tetragonal CuF4Rb2 (I4/mmm) by r²SCAN => max. atomic moment 0.75 Bohr magnetons, saturation magnetisation μ_0M_s 0.00 T, E(lowest non-FM order) − E(FM) -1 meV per magnetic atom
LiGd2Cu (Fm-3m) by GGA-PBE => computed Eg 0.0 eV
triclinic AlCl5NP (P-1) by r2SCAN+rVV10 => computed Eg 4.5 eV
Mn4TlAs3 (P4/mmm) by r²SCAN => magnetic moment per atom 0.0 μ_B/atom